Simulation summary

| formula | symmetry | system | theory | remark | result |
|---|---|---|---|---|---|
| NaO$_4$VY | #113 | - | HSE | - | largest local moment 0.70 Bohr magnetons; μ_0M_s 0.00 T; energy of the lowest non-ferromagnetic order relative to the ferromagnetic state -43 meV per magnetic atom |
| CoGeZn | #62 | - | r²SCAN | - | bulk elastic modulus 136 GPa |
| Li$_2$NiO$_4$Zr | #119 | - | r²SCAN | - | heat of formation -2.50 eV per atom |
| NaMn2HO2 | No. 36 | - | r²SCAN | - | net magnetic moment μ 0.00 μB/atom |
| half-Heusler AuScSn | #216 | - | r²SCAN | - | density 8.87 g/cm3; energy relative to competing phases -165 meV atom⁻¹; cohesive energy of the solid 4.39 eV per atom |
| As$_2$PtSi$_2$ | #5 | - | r2SCAN+rVV10 | - | shear modulus G 82 GPa; Young's modulus 202 GPa |
| Cl$_2$CrCsF | #140 | - | r2SCAN+rVV10 | - | density 3.86 g/cm3; cohesive energy of the solid 3.82 eV per atom |
| F$_6$GaSc | #74 | treated as non-magnetic | r²SCAN | - | density 2.65 g/cm3; cohesive energy of the solid 5.08 eV per atom |
| LuIrBe | P-6m2 | - | r²SCAN | - | density 12.48 g/cm3; cohesive energy of the solid 5.81 eV per atom; total density of states (TDOS) at E$_F$ 0.454 per eV per atom |
| CaClI | #164 | - | r2SCAN with spin-orbit coupling | - | VB-edge spin splitting Δ$_v$ from r2SCAN 0.000 meV; Rashba parameter at the VBM (r2SCAN) 0.00 eV Å; conduction-band-edge spin splitting calculated with r²SCAN 0.000 meV; α$_R$ (CBM, r2SCAN) 0.00 eV Å; valley splitting at the valence band maximum (r2SCAN) 0.000 meV |
| FeMnO$_4$ | #65 | - | r²SCAN | the magnetic order is undecided | net magnetic moment μ 0.17 μB/atom |
| CaF$_6$Ge$_2$ | #84 | - | GGA-PBE | - | energy relative to competing phases 15 meV atom⁻¹ |